First-principles data

- Mg4La5Y3 (space group I4/mmm): r2SCAN density of states within about 0.4 eV of the Fermi energy 1.158 states/eV per atom, Γ-point frequency of the computational cell's topmost phonon branch 212.9 1/cm, mixing energy relative to MgLa₂ and MgY₂ in the P4/mmm structure -2.503 meV/atom
- VS (space group Pnma), +1.5% shear strain between [001] and [100]: PBEsol density of states within about 0.2 eV of the Fermi energy 0.899 states/eV per atom, energy difference ΔE with respect to the unstrained lattice 1.368 meV/atom, shear stress σs 2.238 GPa
- Au₃YP (space group P4mm, #99): PBEsol elastic stiffness c33 146.6 GPa, elastic stiffness c44 21.69 GPa, directionally averaged bare plasma frequency 4.481 eV, intraband plasma energy for polarisation parallel to the basal plane 4.241 eV, unscreened plasma frequency along c 4.927 eV, ⟨ρλ⟩ (orientational average) 18.09 10⁻¹⁶ Ω m²
- Ti₄PSb₃ (space group Cmmm, #65): r2SCAN (remark: without LO-TO splitting) maximum zone-center phonon frequency (no LO-TO splitting) 433 1/cm
- Sn₂ZrCaO₇ (space group C2, #5): PBEsol Hill shear modulus 29.26 GPa, Hill-averaged Young's modulus 80.04 GPa, Poisson's ratio (Voigt–Reuss–Hill average) 0.368, polycrystalline longitudinal elastic wave velocity vl 5.421 km s⁻¹, vt (polycrystal) 2.479 km s⁻¹
- PdSr₂O₄ (space group Cmmm, #65): SevenNet-l3i5 (machine-learned potential) formation energy -1.77 eV/atom
- Sn₃Mg₄GeP₈ (space group P1, #1): r2SCAN (remark: doubtful) electron band mass 0.88 m_e
- Sn₃GeO₈ (space group R3̄, #148): HSE06 D_calc 7.458 g/cm³, avg. NN distance rNN 1.963 Å, a 6.981 Å, c-axis length 8.810 Å, mean separation ⟨d⟩ between tin and its 6 closest neighbors 2.078 Å, mean separation ⟨d⟩ between germanium and its 6 closest neighbors 1.922 Å